According to r2SCAN+rVV10, harmonic, RbPt$_2$Te$_3$ (R-3m, no. 166) has an RMS displacement of Te along one axis at 298 K (r2SCAN+rVV10) of 0.1176 Å.
At the r2SCAN+rVV10, harmonic level, PdPtTe$_3$ (R-3m, no. 166) shows an RMS displacement of Te along one axis at 298 K (r2SCAN+rVV10) of 0.0865 Å.
At the r2SCAN+rVV10, harmonic level, Sc5SiTe4 (I4/m) shows an RMS displacement of Te along one axis at 298 K (r2SCAN+rVV10) of 0.0884 Å.
According to r2SCAN+rVV10, harmonic, PbPtTe (P2$_1$3, no. 198) has an RMS displacement of Te along one axis at 298 K (r2SCAN+rVV10) of 0.0765 Å.
At the r2SCAN+rVV10, harmonic level, Tb$_5$GeTe$_4$ (I4/m, no. 87) shows an RMS displacement of Te along one axis at 298 K (r2SCAN+rVV10) of 0.0901 Å.
According to r2SCAN+rVV10, harmonic, RuTeSe (P2$_1$3, no. 198) has an RMS displacement of Te along one axis at 298 K (r2SCAN+rVV10) of 0.0574 Å.
According to r2SCAN+rVV10, harmonic, Pt$_2$InTe$_3$ (P-3m1, no. 164) has an RMS displacement of Te along one axis at 298 K (r2SCAN+rVV10) of 0.0879 Å.
At the r2SCAN+rVV10, harmonic level, Mg$_3$CdTe$_4$ (P-4m2, no. 115) shows an RMS displacement of Te along one axis at 298 K (r2SCAN+rVV10) of 0.1296 Å.
At the r2SCAN+rVV10, harmonic level, CdGaSbTe (R3m, no. 160) shows an RMS displacement of Te along one axis at 298 K (r2SCAN+rVV10) of 0.1254 Å.